Ni4Pd [I4/mmm]; r2SCAN; shear modulus: 90 GPa; Young's modulus: 236 GPa
Ag1 F1 Sr1 Te1 [P4/nmm]; AFQMC on cohesion (with the RPA's size correction); cohesive energy by AFQMC: 4.053 eV per atom; share of the cohesive energy that comes from correlation: 34 %